Calculated properties

[LDA] ZnNaAs (P4/nmm): min. optical phonon freq. at Γ (imag. as negative) = 73.43 cm⁻¹
[PBE] rutile hafnium oxide, under biaxial strain of +1.5% in the (001) plane: min. optical phonon freq. at Γ (imag. as negative) = 95.43 cm⁻¹
[PET-OMat-S+D3(BJ) (machine-learned potential)] tin disulfide (I-42d) (remark: doubtful: it relaxed to a cell whose proportions differ from the given one's by over 8%): min. optical phonon freq. at Γ (imag. as negative) = 72.69 cm⁻¹
[CHGNet 0.3.0 (machine-learned potential)] AuCu3-type YSn3 (Pm-3m), -3.6% uniaxial strain along [111]: min. optical phonon freq. at Γ (imag. as negative) = -26.60 cm⁻¹